{"compound": "intermediate of the gas-phase ligand exchange Sc(Me-amd)3 + AlH3 → ScH(Me-amd)2 + AlH2(Me-amd)", "system": "singlet, with both the old and the new bonds; Me-amd: N,N'-dimethylacetamidinate", "method": "ωB97M-V//ωB97X-D3(BJ)", "remark": "not checked against measurements", "298 K enthalpy referenced to the isolated reactants [kJ mol⁻¹]": -164.7}
{"compound": "Cd-substituted wurtzite ZnS (16.7% cation-site substitution)", "system": "stress-free, one quasi-random Zn40Cd8S48 cell", "method": "HSE06", "remark": "not checked against measurements", "open-circuit LA velocity along c, vL^D [km s⁻¹]": 5.61}
{"compound": "the aqueous cleavage of the Zr-O bond of Zr(OH)3-OZr(OH)3 (a cluster model of ZrO2) by water (helped by NH3)", "system": "3 further explicit waters, etchant at 1 mol/L, hydrolysis", "method": "ωB97M-V/SMD//B3LYP-D4", "remark": "this method missed its lab check; includes the metal's uptake of water; the metal may hold too few waters; forms with a further bridge, which can be much lower, were left out", "free energy of the pre-reaction complex with respect to the isolated reactants at 25 °C [kJ mol⁻¹]": -95.0, "Gibbs free energy of the product complex relative to the separated reactants at 25 °C [kJ mol⁻¹]": -48.3}
{"compound": "InAlP2", "space_group": "P-4m2", "system": "Ru on Al's site", "method": "DD-RSH-CAM", "full width at half maximum of the emission band at 300 K for hole capture at charge -1 [eV]": 0.31}
{"compound": "Ge(111) surface with each top-layer Ge bonded to one Cl, after 7.2 O/nm² are adsorbed", "system": "removal of one surface atom as GeO(g), 1.25 nm² cell", "method": "HSE06//r²SCAN+rVV10", "remark": "not checked against measurements; a rebuilt layer, which a real surface needn't reach; an upper bound", "removal energy at the easiest site found, with any ligands taken from the surface [eV]": 3.82}
{"compound": "Ga3AlP4", "space_group": "P-43m", "system": "Cd at the Ga position (CdGa), an ordered alloy, in the growth that favours it most, with chemical potentials relative to the elements of -0.07 eV for Cd and -0.78 eV for Ga", "method": "r²SCAN with HSE06 band edges", "remark": "not checked against measurements", "charge-state 0 formation energy (EF at the VB maximum) [eV]": 1.34, "charge-state -1 formation energy (EF at the VB maximum) [eV]": 1.52, "energy of defect formation with the Fermi level at the gap centre [eV]": 0.37}
{"compound": "H-covered (000-1) surface of GaN", "system": "reaction InCH3(g) + H* → InH(CH3)* (insertion in a surface bond) at a surface N atom, H on three top atoms in four, 1.05 nm² cell", "method": "RPBE//r²SCAN+rVV10", "remark": "not checked against measurements", "adsorption energy before reaction (negative if bound) [eV]": -0.39, "E(product) − E(separated reactants) [eV]": 0.04}
{"compound": "amorphous indium gallium zinc oxide with an atomic ratio of In:Ga:Zn = 5:1:6", "system": "O atom (bonded to 4 Zn at 1.91 to 2.01 Å), defect-free, quenched sample 6", "method": "LAK on r²SCAN geometries", "remark": "such values missed their lab check; a learned potential made the glass", "¹⁷O C_Q [MHz]": 1.24}
{"compound": "amorphous In-Zn-O with In:Zn = 1:5", "system": "O atom (of a hydroxyl; neighbours Zn at 2.01 Å (which has 4 O), Zn at 2.14 Å (4 O), In at 2.49 Å (6 O); H at 0.976 Å; 0.98 Å from the defect) at interstitial H (charge +1; as a hydroxyl; nearest metals Zn at 2.4 Å, Zn at 2.4 Å, Zn at 2.6 Å, Zn at 2.6 Å and In at 2.7 Å)", "method": "r²SCAN ΔSCF", "remark": "a learned potential made the glass; without the cell's charged background, about 0.2 eV higher per unit of positive charge", "O 1s BE shift vs. mean O BE of the defect-free film [eV]": 1.88}
{"compound": "Zn diffusion along a Σ9 symmetric tilt grain boundary in bcc Mo with (114) boundary plane and [1-10] tilt axis", "method": "r²SCAN", "remark": "this method missed its lab check", "diffusion activation energy along [1-10], including any defect formation [eV]": 2.08, "diffusion activation energy along [22-1], including any defect formation [eV]": 3.03, "minimum activation energy over directions, referenced to bulk diffusion [eV]": -2.28, "difference between grain-boundary and bulk activation energies plus segregation energy (lowest-barrier direction) [eV]": -3.01}
{"compound": "N on O's site near the interface of amorphous HfO2 on amorphous SiO2", "system": "1.3 Å into the amorphous HfO2 from interface 1, at a site bonded to 3 Hf", "method": "HSE06", "remark": "one site in one model; a metastable level; a nearby site is lower; a lower state of another sort isn't counted; includes a wider rearrangement of the stack; not converged with the cell's size; an unsure charge correction; this method missed its lab check", "ε(+5/+4) − E_VBM, a-HfO2 [eV]": 1.97, "thermodynamic transition level (+5/+4), energy below the conduction band minimum of amorphous HfO2 [eV]": 3.59, "ε(+5/+4) − E_VBM, a-SiO2 [eV]": 2.78, "thermodynamic transition level (+5/+4), energy below the conduction band minimum of amorphous SiO2 [eV]": 4.69, "ε(+4/+3) − E_VBM, a-HfO2 [eV]": 1.71, "thermodynamic transition level (+4/+3), energy below the conduction band minimum of amorphous HfO2 [eV]": 3.85}
{"compound": "La2O3(0001) (hexagonal, hydroxylated, 10.0 OH/nm²)", "system": "N atom (in C7H11HfN; bonded to 2 C and Hf; accepting 2 H bonds from O) of the adsorbed product of the step O-H* + O-Hf(C5H5)(NMe2)2* → (O)2Hf(C5H5)(NMe2)* + HNMe2 (earlier: HfCp(NMe2)3 binds at O-H and loses NMe2 as HNMe2), coverage 0.83 per nm²", "method": "PBEsol ΔSCF on r²SCAN+rVV10 geometries", "remark": "not checked against measurements; one of several forms of this termination; the surface is metastable, as it has a lower form; the product may have lower forms; a little less sure, as it converged slowly", "nitrogen 1s core-electron binding-energy shift relative to N bonded to 2 C and Hf in gaseous HfCp(NMe2)3, averaged over 3 such atoms [eV]": -0.99}
{"compound": "amorphous In-Ga-O with In:Ga = 1:1", "system": "Ga atom (bonded to 5 O at 1.87 to 2.16 Å), defect-free, quenched sample 8", "method": "r²SCAN with semicore states", "remark": "such values missed their lab check; a learned potential made the glass", "quadrupole interaction constant C_Q of the ⁷¹Ga nucleus [MHz]": -17.9}
{"compound": "hydroxylated α-cristobalite SiO2(101) (single silanols, 4.9 OH/nm²)", "system": "reaction O-WF5* + iPrOH → O-WF4(OiPr)* + HF (co-reactant's ligand exchange; following O-H* + WF6 → O-WF5* + HF; the grafted W is bonded to one O of the surface), 1.63 nm² cell", "method": "transition-state theory on r²SCAN+rVV10", "remark": "this method missed its lab check on barriers", "log10 surface reaction rate constant (s⁻¹, from the adsorbed state, 300 °C)": 4.6, "log10 surface reaction rate constant (s⁻¹, from the adsorbed state, 400 °C)": 5.7}
{"compound": "amorphous In-Ga oxide (In:Ga = 2:1)", "system": "O atom (neighbours Ga at 1.97 Å (which has 5 O), In at 2.17 Å (6 O), Ga at 2.18 Å (5 O), In at 2.19 Å (7 O)), defect-free, quenched sample 5, 1 eV broadening, energy scale calibrated to ZnO's measured peak", "method": "r²SCAN with a full core hole", "remark": "such values missed their lab check; a learned potential made the glass", "photon energy at which the O K-edge absorption cross section first reaches 0.25 Mb [eV]": 531.84, "E_centroid (O K-edge XAS, 528–548 eV) [eV]": 538.61, "1st peak energy in O K-XANES (of 2 peaks) [eV]": 533.5, "O K-edge XAS peak position (peak 2 of 2) [eV]": 536.7}
{"compound": "N vacancy near the interface of SiO2 deposited on the polar faces of Al0.25Ga0.75N", "system": "0.7 Å into the Al0.25Ga0.75N from interface 2, the N face, (000-1), of Al0.25Ga0.75N against SiO2, at a site bonded to 1 Al + 2 Ga + 1 Si", "method": "HSE06", "remark": "one site in one model; one charge is only metastable; the defect moves or rebonds away from this site; this method missed its lab check; includes rebonding", "defect level above the Al0.25Ga0.75N VBM for a change of charge from -1 to 0 with atoms frozen in the initial-state geometry [eV]": 2.53, "ionic relaxation energy in charge state 0 after a vertical transition from charge state -1 [eV]": 1.33, "mass-weighted distortion ΔQ (0/-1) [amu^½ Å]": 6.5}